Computed values

[r2SCAN+rVV10 with HSE06 band edges] Sn (100) bonded to YVO4 (110): n-SBH = 0.339 eV
[r2SCAN+rVV10 with HSE06 band edges] Pt (111) bonded to β-gallia-structured Al2O3 (100): n-SBH = 3.80 eV